Simulation summary

At the r2SCAN+rVV10 level, LaVI6 in R3 shows a density of 4.88 g/cm³, an energy above competing phases of 67 meV/atom and a cohesive energy of 3.40 eV/atom.

At the DFT-r2SCAN level, GdAu2 in Cmcm shows a density of 14.02 g/cm³, a cohesive energy of 4.42 eV/atom and a states at Fermi level of 0.526 per eV per atom.

According to DFT (LDA), Co3Fe3LiP4 in P-6m2 has a density of 6.78 g/cm³ and a states at Fermi level of 0.79 per eV per atom.

At the r2SCAN+U level, V2LiF6 in P321 shows a density of 3.76 g/cm³ and an energy above competing phases of -11 meV/atom.

According to r2SCAN+rVV10, RbSbS2 in P-1 has a density of 3.85 g/cm³, an energy above competing phases of -29 meV/atom and a cohesive energy of 3.32 eV/atom.

At the r2SCAN+rVV10 level, YKGeS4 in P2_1 shows a density of 3.14 g/cm³, an energy above competing phases of -22 meV/atom and a cohesive energy of 4.56 eV/atom.

At the DFT-r2SCAN level, LuLiTe2 in P-3m1 shows a density of 6.53 g/cm³, an energy above competing phases of 25 meV/atom and a cohesive energy of 4.04 eV/atom.

At the DFT-PBE level, GdN in Fm-3m shows a density of 9.19 g/cm³, an energy above competing phases of -1555 meV/atom, a cohesive energy of 6.04 eV/atom and a states at Fermi level of 0.04 per eV per atom. In experiments on it, the density is 9.103 g/cm³ (X-ray).

At the DFT-r2SCAN level, LuHO in P4/nmm shows a density of 10.63 g/cm³, an energy above competing phases of 5 meV/atom and a cohesive energy of 5.60 eV/atom.

According to DFT-r2SCAN, Na2CuAlAs2 in P-4m2 has a density of 4.12 g/cm³, an energy above competing phases of 11 meV/atom and a cohesive energy of 3.10 eV/atom.

According to r2SCAN+U+rVV10, MnCuBr4 in P-1 has a density of 4.94 g/cm³.

At the DFT-r2SCAN level, AlTl3F6 in Fm-3m shows a density of 7.21 g/cm³, an energy above competing phases of 17 meV/atom and a cohesive energy of 4.22 eV/atom.